Simulation summary

Calculations on Pb substituting for Al in LaYAl2O6 (space group Imm2) (1 in 8) with SevenNet-0 (machine-learned potential) yield a substitution energy E_sub of 8.29 eV.

With r2SCAN, we obtain for SnSeS (space group Imma) a mean atomic volume of 25.4 Å3/atom.

With r2SCAN, we obtain for the zinc blende AlAs(110) surface (thickness t = 8.0 Å) a surface energy γ of 0.85 J/m^2.

With PBEsol, we obtain for gamma-Ba4O9Ta2 (space group #176) a ΔH_f of -3.04 eV atom⁻¹.